Calculated properties

amorphous SiO₂ surface with 4.1 fluorine atoms per square nanometer, etch step (*O)2SiF2 + HCl(g) → (*O)SiClF2 + *OH (HCl breaking the Si-O back bond; once the site has reacted with 1 HF), at the silicon atom that originally has 1.56 and 1.57 Å Si-F bonds and 1.60 and 1.60 Å Si-O bonds, losing the 1.60 Å bond, 1.45 nm² per cell
functional: transition-state theory on HSE06-D3(BJ)//r2SCAN+rVV10 with a CCSD(T) cluster correction
remark: r2SCAN+rVV10 missed its lab check on barriers; one patch of a glass that a learned potential made; one site of one small amorphous model; the surface is metastable, as it has a lower form
log10 reaction rate (s⁻¹ per free site, from gas, 1 Torr, 25 °C): -21.0
log10 reaction rate (s⁻¹ per free site, from gas, 1 Torr, 250 °C): -11.1
log10 reaction rate (s⁻¹ per free site, from gas, 1 Torr, 600 °C): -5.7
log base 10 of the per-second reaction rate constant of the adsorbed species at 25 °C: -15.8
log base 10 of the per-second reaction rate constant of the adsorbed species at 250 °C: -4.4